Calculated properties

SrMgNi(PO4)2 (P-1)
functional: r2SCAN+U
rms displacement at 298 K (Sr, a): 0.100 Å
rms displacement at 298 K (Sr, b): 0.090 Å
rms displacement at 298 K (Sr, c): 0.083 Å
rms displacement at 298 K (Mg, a): 0.074 Å
rms displacement at 298 K (Mg, b): 0.121 Å
rms displacement at 298 K (Mg, c): 0.103 Å

WMoSe4 (Cmm2), electrons
functional: r2SCAN+SOC
remark: The undoped crystal's own electrons and holes change the coefficient by 10 μV/K or more up to 10¹⁸ per cm³ at 900 K, and the second set's often at heavier doping and lower temperature too. Those values hang on the gap, and on giving electrons and holes the same relaxation time. r2SCAN usually makes a gap too narrow. HSE06 gives these bands a gap of 1.43 eV
highest power factor over relaxation time (300 K): 19 ×10¹⁰ W/(m K² s)
highest power factor over relaxation time (600 K): 55 ×10¹⁰ W/(m K² s)
highest power factor over relaxation time (900 K): 85 ×10¹⁰ W/(m K² s)

Ag1 As1 O4 (C2/c), temp. 600 K
functional: DFT-r2SCAN
lattice thermal conductivity within one 100 nm grain (a): 4.7 W/(m K)
lattice thermal conductivity within one 100 nm grain (b): 1.6 W/(m K)
lattice thermal conductivity within one 100 nm grain (c): 3.9 W/(m K)

CoPdTeO6 (P-31c), at 600 K
functional: r2SCAN+U
cubic forces at classical thermal displacements percent of harmonic: 17
four phonon percent of heat carrying phonons scattering: 10
tunnelling percent of conductivity: 7